First-principles data

formula & symmetry & system & theory & remark & calculated electronic band gap [eV] \\
\hline
Cd$_2$Sc$_3$InO$_8$ & R-3m & -3.6% biaxial strain parallel to (0001) & r2SCAN+D3(BJ) & - & 3.06 \\
Fr2AgCl5 & P4/mmm & - & DFT-HSE06 & doubtful: it relaxed to a cell whose proportions differ from the given one's by over 8% & 0.69 \\
Li2Nb2Se3O & P3m1 & - & DFT-HSE06 & - & 1.13 \\
Zr$_2$CO & R3m & in the unit cell of Ti$_2$CO & HSEsol & - & 0.00 \\